First-principles data

At the r2SCAN meta-GGA level, orthorhombic Zr₃PtO in No. 63 shows a formation energy from the elements of -1.69 eV atom⁻¹. At the r2SCAN meta-GGA level, monoclinic Eu(IO₃)₂ in No. 15 shows a formation energy from the elements of -1.10 eV atom⁻¹. According to r2SCAN meta-GGA, hexagonal Hf₄ZnGaC₂ in No. 187 has a formation energy from the elements of -0.73 eV atom⁻¹. According to r2SCAN meta-GGA, tetragonal BaMgCuSn₂ in No. 119 has a formation energy from the elements of -0.43 eV atom⁻¹. At the r2SCAN meta-GGA level, orthorhombic K₂Ni₃S₄ in No. 69 shows a formation energy from the elements of -0.87 eV atom⁻¹. According to r2SCAN meta-GGA, rhombohedral Cu₃Cr₉Se₁₆ in No. 160 has a formation energy from the elements of -0.73 eV atom⁻¹. According to r2SCAN meta-GGA, orthorhombic CaPtSn₂ in No. 63 has a formation energy from the elements of -0.77 eV atom⁻¹. According to r2SCAN meta-GGA, tetragonal Na₃CuO₃ in No. 136 has a formation energy from the elements of -1.29 eV atom⁻¹. At the r2SCAN meta-GGA level, orthorhombic Cu₅As in No. 67 shows a formation energy from the elements of 0.05 eV atom⁻¹. At the r2SCAN meta-GGA level, orthorhombic NdZn₂ in No. 74 shows a formation energy from the elements of -0.41 eV atom⁻¹. According to r2SCAN+rVV10, monoclinic Na₃Nd₂YTe₆ in No. 12 has a formation energy from the elements of -1.58 eV atom⁻¹. At the r2SCAN+U+rVV10 level, MnCl3 in C2/c shows a formation energy from the elements of -1.25 eV atom⁻¹.